Computed values

HSE06 predicts that Hf substituting for Mn (next to 4 Co and 4 Mn) in Mn2CoAl in F-43m (1 in 16) (remark: doubtful: the moment doesn't fit the electron count, so bands are partly filled on this k-mesh) has a computed energy of the lowest unoccupied state relative to the highest occupied state of 0.000 eV, a total magnetization of the cell of 62.25 Bohr magnetons and a largest single-site spin moment (m_max) of 3.809 Bohr magnetons. PBEsol gives the SnAg₂BeS₄ (1 0 0) surface in I4̄2m, #121 (13.1 Å thin film) a surface energy γ of 0.69 J m-2. PBEsol predicts that CrLaCl₂F₄ in I4/mmm, #139 has a net spin moment of 0.38 μ_B/atom. HSE06 gives the (001) surface of TlCl in Fm-3m (15.8 Å film) a surface energy γ of 0.07 J m-2. rev-vdW-DF2 predicts that a neutral Pd vacancy (7-fold site) in Ca3Pd7Ag2 in C2/m (36-atom cell) has a near-Fermi-level density of states (DOS, window half-width ≈ 0.4 eV) of 0.465 states/eV per atom. LDA gives Ca₅H₅BrCl₉ in P1, #1 (two widely spaced dopants) (remark: doubtful: it includes the strain energy of another functional's geometry) an energy of the pair relative to the two isolated defects of 0.003 eV. TM gives the Zn₂AuLaGe (1 0 0) surface in I4mm, #107 (4.2 Å thin film) (remark: doubtful: it includes the strain energy of another functional's geometry) a surface energy γ of 1.40 J m-2. HSE06 gives a neutral Pt vacancy in MgPtAl in Pnma (24-atom cell) a near-Fermi-level density of states (DOS, window half-width ≈ 0.4 eV) of 0.296 states/eV per atom. SevenNet-0 (machine-learned potential) gives the Bi_Ru defect in Sn₂Ru in I4/mcm, #140 (on 1 of 8 sublattice sites) a ΔE_sub of 2.46 eV. LDA gives the (001) surface of Zr2Sn in Pnma (13.7 Å film) a computed electronic band gap of 0.00 eV. PBEsol predicts that MgCdHg3S5 in R3m has a bulk modulus K of 60 GPa. PBEsol+SOC gives the Ni_Sc defect in thortveitite (scandium pyrosilicate) in C2/m, #12 (on 1 of 6 sublattice sites) a total magnetization of the cell of 1.013 Bohr magnetons, a largest single-site spin moment (m_max) of 0.845 Bohr magnetons and a maximum absolute local orbital moment of 0.064 Bohr magnetons.